First-principles data

a-HfO2 (6.7 F/nm²), surface Hf atom (bonded to 5 O and F, and to O of the adsorbate; 3.4 Å below the adsorbate-free surface's top heavy atom) beside intact adsorbed MoO2Cl2, 0.84 nm⁻² coverage
functional: PBEsol ΔSCF on r2SCAN+rVV10 geometries
remark: its lab check passed, but had no case like this; one small patch, and a learned potential made the glass; the surface is metastable, as it has a lower form; at best metastable, as a reacted form is lower; less sure for a transition metal in a compound
Hf 4f7/2 chemical shift referenced to the substrate's own Hf 4f7/2 line: 0.45 eV